| Formula | System | Method | Average nearest-neighbour interatomic distance [angstrom] | Thickness between the outermost atoms [angstrom] | Lattice parameter along the a axis [angstrom] | Average distance from the Pb site to its 3 nearest neighbors [angstrom] |
|---|---|---|---|---|---|---|
| PbSe | sheet | GGA-PBEsol | 2.793 | 2.842 | 4.326 | 2.971 |